First-principles data

| compound | space group | case | experiment | theory | remark | result |
|---|---|---|---|---|---|---|
| monoclinic Bi2SF4 | Cm | - | - | r2SCAN+D4 | - | volume 17.3 Å³/atom |
| Tb4Zr2N5 | P-3m1 | - | - | r2SCAN | - | volume 15.3 Å³/atom |
| orthorhombic Ni23Ge6Se4 | C222 | (010)-oriented surface | - | r2SCAN+rVV10 | - | work function 4.64 eV |
| orthorhombic Sn2SrSe5 | Cmcm | - | - | HSE06 | - | calculated least direct gap 0.69 eV; calculated band gap with spin-orbit coupling 0.65 eV |
| Ni12In4N3 | Im-3m | (100) surface | - | the study of adsorption in HSE06+D4 (starting from r2SCAN's structures) | - | adsorption energy of N by HSE06+D4 -1.64 eV; adsorption energy of O by HSE06+D4 -1.26 eV; adsorption energy of N less that of O by HSE06+D4 -0.37 eV |
| tetragonal Bi2Ta16HfK | P4mm | - | - | r2SCAN+rVV10 | - | shear modulus 46 GPa; Young's modulus 124 GPa |
| orthorhombic CoTiAs | Pnma | - | - | r2SCAN | - | volume 13.3 Å³/atom |
| rhombohedral RhAgS2 | R-3m | elements: metals | - | r2SCAN+rVV10 | - | energy of the cheapest swap of two unlike atoms 3.69 eV |
| rhombohedral BeMn15VNb15 | R3m | (10-17)-oriented surface, spin polarisation off | - | r2SCAN | - | surface energy 3.03 J/m2 |
| monoclinic OsMo5Si12 | C2/m | compare: mixture | - | LDA against the same mixture relaxed again | - | energy in LDA above the mixture of its competing phases 54 meV per atom |
| trigonal Rh2PdCsTe6 | P-31m | - | - | r2SCAN | - | bulk modulus 39 GPa |
| hexagonal barium hexagallate (BaGa12O19) | P6_3mc | - | - | HSE06 | - | calculated least direct gap 4.11 eV; calculated band gap with spin-orbit coupling 4.08 eV |
| orthorhombic Mn4GeP | Pnma | - | - | r2SCAN | - | density 6.44 g/cm³; energy above competing phases 2 meV/atom; cohesive energy 3.75 eV/atom; states at Fermi level 0.31 per eV per atom |
| trigonal Au4Ta5C3 | P-3m1 | - | - | r2SCAN | - | volume 14.8 Å³/atom |
| GeAs | R-3 | - | GeAs (tetragonal high-pressure phase (distorted NaCl), quenched, I4mm): density = 6.1 g/cm³ (X-ray density) | r2SCAN | - | density 3.95 g/cm³; energy above competing phases 25 meV/atom; cohesive energy 3.41 eV/atom |
| cubic cobalt arsenic sulfide (CoAsS) | P2_13 | - | CoAsS (cobaltite, Pca21): band gap = 0.5 eV | HSE06 | - | calculated least direct gap 2.09 eV; calculated band gap with spin-orbit coupling 1.72 eV |
| orthorhombic Ni2Fe3Mn3Zr4 | Amm2 | - | - | r2SCAN | - | formation energy -0.26 eV/atom |
| monoclinic SnMg2Se4 | P2/m | - | - | r2SCAN | - | formation energy -0.99 eV/atom |
| tetragonal Pt8Sb | I4/mmm | - | - | r2SCAN | - | density 19.66 g/cm³; cohesive energy 5.42 eV/atom; states at Fermi level 1.028 per eV per atom |
| c-Zr3N4 | I-43d | (100) surface | - | r2SCAN | may be polar | surface energy 2.00 J/m2 |
| tetragonal Hg7CuTa24Ti8 | P4mm | - | - | r2SCAN | - | density 14.28 g/cm³; energy above competing phases 32 meV/atom; cohesive energy 5.91 eV/atom; states at Fermi level 0.93 per eV per atom |
| tetragonal WZn3O6 | I-42m | (104)-oriented surface | - | r2SCAN+rVV10 | - | semilocal ionisation energy 7.39 eV; semilocal electron affinity 5.11 eV |
| FeGe3 | P-1 | dilute As solute | - | r2SCAN | - | heat of solution of As -0.08 eV; heat of solution of As at saturation 0.08 eV; change of volume by one atom of As 2.1 Å³; excess of the heat at saturation over that from the element 0.15 eV |
| trigonal Zn10CuTlS12 | P3 | - | - | r2SCANh | - | calculated band gap 1.75 eV |